{"compound": "surface-fluorinated monoclinic ZrO₂(1̄11) (F coverage: 18.0 atoms/nm²)", "system": "reaction Zr* + 4 F* + 2 iPrOH(g) → Zr vacancy + ZrF2(OiPr)2(g) + 2 HF(g) at a top Zr atom (originally bonded to 6 F; already out on the surface, 6.4 Å from its lattice site), in a rebuilt form of the surface, 1.33 nm² cell", "method": "rev-vdW-DF2//r²SCAN+rVV10", "remark": "r2SCAN+rVV10 missed its lab check on which materials etch; the last uptake includes an O atom's return to its site; the surface has many rebuilt forms, and lower ones may exist; the surface is metastable, as it has a lower form", "net reaction energy per atom removed [eV]": 2.73}